First-principles data

[DFT-r2SCAN] Ag3VO4 (P-1), +1% biaxial strain in the (001) plane: CBM effective mass = 1.45 m0
[SCAN] Al2B2N3P (Pmm2), at 2 GPa: CBM effective mass = 0.42 m0
[mBJ] Sn4GeSiO8 (P3m1): CBM effective mass = 0.60 m0
[DFT-PBEsol] InGaSeTe, sheet, +2.4% biaxial strain in its plane: CBM effective mass = 0.17 m0
[DFT-PBEsol] TlNaI2 (P4/mmm): CBM effective mass = 0.43 m0
[GFN1-xTB (tight binding)] 3C-SiC, +2% uniaxial strain along [110]: CBM effective mass = 0.44 m0 [measured: unstrained SiC (zincblende, F-43m): electron mass 0.31 m_e]
[DFT-PBEsol] spinel Li2MoO4: CBM effective mass = 2.28 m0
[GLLB-SC] Mg3Hg3Se5S (Cm): CBM effective mass = 0.09 m0
[r2SCAN+D3(BJ)] GaBP2 (P3m1): CBM effective mass = 0.31 m0
[PBE+D3(BJ)] BiAsN2F2 (C2/c), +1.5% shear strain between [001] and [010] (remark: doubtful: the k-points may have missed a band edge, or a crossing of bands): CBM effective mass = 0.83 m0
[PBEsol+D3] ordered GaTe0.125Se0.875 (P3m1), -1.6% biaxial strain in the (0001) plane: CBM effective mass = 0.11 m0
[GLLB-SC] CsKH6SnO6 (R3), +2% biaxial strain in the (0001) plane: CBM effective mass = 0.52 m0
[DFT-r2SCAN] hexagonal La2O3 (P-3m1), +0.8% biaxial strain in the (0001) plane: CBM effective mass = 1.26 m0
[DFT-r2SCAN] CsYHgSe3 (Cmcm): CBM effective mass = 0.27 m0
[DFT-PBEsol] Cr2O3 (R-3c), +2% biaxial strain in the (10-10) plane: CBM effective mass = 1.63 m0
[DFT-PBE] W2MoO9 (P-3m1), +2% biaxial strain in the (0001) plane (remark: doubtful: the gap is so narrow that the bands may be inverted): CBM effective mass = 0.23 m0